Simulation summary

DFT (r2SCAN) run on 6H-ZnSe in P63mc finished: strongest infrared line = 205 cm-1, strongest infrared line's intensity = 215 km/mol, total infrared intensity = 342 km/mol, highest polar longitudinal frequency = 249 cm-1 [experiment: ZnSe (zincblende, F-43m): zone-centre LO phonon 250 cm⁻¹]